Computed values

## MoP in P-6m2, no. 187, Co diffusion by exchange with a vacancy, on P's site, paired with a vacancy of P
PBEsol on r2SCAN geometries results
magnetic moment of Co (in the lowest state): 0.82 μB

## HfO2, primary knock-on oxygen atom, monoclinic baddeleyite structure, axes a < b < c, β = 99°, bonded to 4 Hf, 192-atom cell at 0 K, kicked about 3° off [010], 48° from pointing at a bonded neighbour, on a line that passes 0.4 Å from the O atom 2.7 Å ahead
r2SCAN molecular dynamics results
remark: may be off, as a trajectory didn't conserve energy well
greatest kinetic energy of any other atom (after a recoil of 24.8 eV): 5.4 eV

## wurtzite GaN with Sc on 8.33% of the cation sites, (0001) film at +1% biaxial strain, one quasi-random Ga44Sc4N48 cell, lowest unconstrained path found for polarization reversal in 48 formula units
HSE06 on r2SCAN+rVV10 geometries results
remark: not checked against measurements
switching barrier: 99.7 meV per formula unit

## adsorbed Cu monomer on ML 1T-HfS2, unreacted with the surface
PBEsol results
remark: the same calculation in r2SCAN+rVV10 missed its lab check
binding energy against the free atom (positive if bound): 3.28 eV